Ni2Ga2Sn [P-3m1] (-3% biaxial strain in the (0001) plane) was studied in LDA, where its density of states N(E) averaged over approximately EF ± 0.2 eV equals 0.251 states/eV per atom, its strain-induced change in total energy equals 19.24 meV atom⁻¹ and its average in-plane normal stress (+ tensile, − compressive) equals -6.952 GPa. CsCaBN2 [I-4m2] was studied in EV93, where its electron effective mass m* equals 0.53 mₑ. Within GFN1-xTB (tight binding), In5As4Sb [I-4m2] (+1.6% uniaxial strain along [001]) (remark: without LO-TO splitting) is found to have a highest Γ-point phonon frequency of 234 1/cm. aluminum vanadate [F-43m] was studied in PBEsol, where its static dielectric constant ε0 equals 4.4.